compound	space group	measured	functional	result
Na3ScBr6	P-31c, No. 163	-	r²SCAN+rVV10 shifted to the HSE06 gap	RI at 589 nm (polarization ⊥ c) 1.80; n (E ∥ c, λ = 589 nm) 1.82
RbTmBeS3	Cmcm, No. 63	-	r²SCAN shifted to the HSE06 gap	n (E ∥ a, λ = 589 nm) 2.21; refractive index along the b axis at 589 nm 2.09; n (E ∥ c, λ = 589 nm) 2.20
Sr2AcPaSb4	P2/m, No. 10	-	r²SCAN+rVV10 shifted to the HSE06 gap	n (λ = 589 nm, E nearly ⊥ bc) 2.95; refractive index along the b axis at 589 nm 3.21; refractive index (589 nm, 5° from c) 3.23
C22H14N4O4	P-1, No. 2	-	r²SCAN+rVV10 shifted to the HSE06 gap	index of refraction at 42° to the a-axis for a wavelength of 589 nm 1.56; refractive index (589 nm, 27° from c) 2.42; refractive index at 589 nm for light polarized at 37° to b 3.70
Tl2NpI4Br2	C2/m, No. 12	-	r²SCAN+rVV10 shifted to the HSE06 gap	index of refraction at 24° to the a-axis for a wavelength of 589 nm 2.29; refractive index at 589 nm nearly normal to the ac plane 2.35; refractive index (589 nm, 13° from c) 2.39
C5H10N10O2	P-1	-	r²SCAN+rVV10 shifted to the HSE06 gap	index of refraction at 23° to the a-axis for a wavelength of 589 nm 1.51; refractive index at 589 nm for light polarized at 27° to b 1.78; refractive index (589 nm, 12° from c) 1.91
ScPaV2O8	I-4, No. 82	-	r²SCAN shifted to the HSE06 gap	RI at 589 nm (polarization ⊥ c) 2.69; n (E ∥ c, λ = 589 nm) 2.75
lutetium orthoaluminate	Cmcm, No. 63	LuAlO3 (Pnma): refractive index 1.94 (298 K, Ce-activated)	r²SCAN shifted to the HSE06 gap	n (E ∥ a, λ = 589 nm) 1.84; refractive index along the b axis at 589 nm 1.84; n (E ∥ c, λ = 589 nm) 1.83
CuAsF5	C2/c, No. 15	-	r²SCAN+rVV10 shifted to the HSE06 gap	refractive index along the b axis at 589 nm 1.51; index of refraction at 11° to the a-axis for a wavelength of 589 nm 1.61; refractive index (589 nm, 21° from c) 1.69
Ca2HoTaO6	P21/c, No. 14	-	r²SCAN shifted to the HSE06 gap	refractive index (589 nm, 49° from c) 1.99; refractive index along the b axis at 589 nm 2.01; index of refraction at 14° to the a-axis for a wavelength of 589 nm 2.01
Ag2CoPdF6	P-1, No. 2	-	r²SCAN+U shifted to the HSE06 gap	refractive index (589 nm, 11° from c) 1.91; index of refraction at 41° to the a-axis for a wavelength of 589 nm 1.93; refractive index at 589 nm for light polarized at 44° to b 2.04
K3Sm2YSe6	C2/m	-	r²SCAN+rVV10 shifted to the HSE06 gap	refractive index at 589 nm normal to the ab plane 2.31; refractive index along the b axis at 589 nm 2.49; n (E ∥ a, λ = 589 nm) 2.49
sodium metagallate	Pna21, No. 33	-	r²SCAN shifted to the HSE06 gap	n (E ∥ a, λ = 589 nm) 1.69; refractive index along the b axis at 589 nm 1.69; n (E ∥ c, λ = 589 nm) 1.68
CsNa2BSeS2	Pmmn, No. 59	-	r²SCAN+rVV10 shifted to the HSE06 gap	n (E ∥ a, λ = 589 nm) 2.06; refractive index along the b axis at 589 nm 1.85; n (E ∥ c, λ = 589 nm) 2.11
MgCr2Sb2(PO4)4	P-1, No. 2	-	r²SCAN+U shifted to the HSE06 gap	refractive index (589 nm, 39° from c) 1.73; index of refraction at 44° to the a-axis for a wavelength of 589 nm 1.79; refractive index at 589 nm for light polarized at 20° to b 1.81
BaGeWO6	P-31c, No. 163	-	r²SCAN shifted to the HSE06 gap	RI at 589 nm (polarization ⊥ c) 2.04; n (E ∥ c, λ = 589 nm) 1.96
Rb2Pb2USe6	C2/m, No. 12	-	r²SCAN+rVV10 shifted to the HSE06 gap	refractive index at 589 nm normal to the ab plane 2.48; n (E ∥ a, λ = 589 nm) 3.25; refractive index along the b axis at 589 nm 3.33
Ag2AlGeS4	I-4, No. 82	-	r²SCAN shifted to the HSE06 gap	RI at 589 nm (polarization ⊥ c) 3.40; n (E ∥ c, λ = 589 nm) 3.49
aluminium orthovanadate	C2/m, No. 12	-	r²SCAN shifted to the HSE06 gap	refractive index (589 nm, 32° from c) 2.19; refractive index along the b axis at 589 nm 2.25; index of refraction at 49° to the a-axis for a wavelength of 589 nm 2.36
Cs2RbHgF5	Immm, No. 71	-	r²SCAN shifted to the HSE06 gap	n (E ∥ a, λ = 589 nm) 1.57; refractive index along the b axis at 589 nm 1.55; n (E ∥ c, λ = 589 nm) 1.56
Cs2Na2CeSe4	C2/m, No. 12	-	r²SCAN+rVV10 shifted to the HSE06 gap	refractive index (589 nm, 6° from c) 2.40; n (λ = 589 nm, E nearly ⊥ bc) 2.77; refractive index along the b axis at 589 nm 3.08
YMoO4	C2/c	-	r²SCAN+U shifted to the HSE06 gap	n (λ = 589 nm, E nearly ⊥ bc) 2.29; refractive index at 589 nm for light polarized at 7° to b 2.30; refractive index (589 nm, 4° from c) 2.46
BaAu2GeS4	C2221	-	r²SCAN shifted to the HSE06 gap	n (E ∥ a, λ = 589 nm) 2.85; refractive index along the b axis at 589 nm 2.64; n (E ∥ c, λ = 589 nm) 2.92
Ag2HgCdF8	F222	-	r²SCAN shifted to the HSE06 gap	n (E ∥ a, λ = 589 nm) 1.92; refractive index along the b axis at 589 nm 1.67; n (E ∥ c, λ = 589 nm) 1.83
Li3YBr4Cl2	C2, No. 5	-	r²SCAN+rVV10 shifted to the HSE06 gap	refractive index (589 nm, 44° from c) 1.83; refractive index along the b axis at 589 nm 1.84; index of refraction at 23° to the a-axis for a wavelength of 589 nm 1.86
Li2NpCl6	P42/mnm, No. 136	-	r²SCAN shifted to the HSE06 gap	RI at 589 nm (polarization ⊥ c) 1.79; n (E ∥ c, λ = 589 nm) 1.83
ZnScInS3	Cmcm, No. 63	-	r²SCAN shifted to the HSE06 gap	n (E ∥ a, λ = 589 nm) 2.93; refractive index along the b axis at 589 nm 2.96; n (E ∥ c, λ = 589 nm) 2.91
C31H24N9O	P1, No. 1	-	r²SCAN+rVV10 shifted to the HSE06 gap	refractive index (589 nm, 53° from c) 1.25; index of refraction at 25° to the a-axis for a wavelength of 589 nm 1.41; refractive index at 589 nm for light polarized at 31° to b 1.96
La2Bi7O14	P1	-	r²SCAN+rVV10 shifted to the HSE06 gap	refractive index at 589 nm for light polarized at 53° to b 2.21; refractive index (589 nm, 18° from c) 2.27; index of refraction at 28° to the a-axis for a wavelength of 589 nm 2.42
Cs2PtPo2	Immm, No. 71	-	r²SCAN shifted to the HSE06 gap+SOC	n (E ∥ a, λ = 589 nm) 4.14; refractive index along the b axis at 589 nm 3.08; n (E ∥ c, λ = 589 nm) 2.44
C14H14IN3O2	P-1, No. 2	-	r²SCAN+rVV10 shifted to the HSE06 gap	refractive index at 589 nm for light polarized at 28° to b 1.71; index of refraction at 36° to the a-axis for a wavelength of 589 nm 1.77; refractive index (589 nm, 22° from c) 1.99
Li4CoSiO6	C2	-	r²SCAN+U shifted to the HSE06 gap	refractive index (589 nm, 6° from c) 2.06; n (λ = 589 nm, E nearly ⊥ bc) 2.35; refractive index along the b axis at 589 nm 2.41